Computed values

compound	symmetry	case	functional	nearest B–V separation [Å]	nearest B–N separation [Å]
V₂N	P3̄1m, #162	point defect Bᵢ, another low site, B next to 6 V and 2 N, 1.96 Å from the nearest ideal V site	r2SCAN	2.03	2.40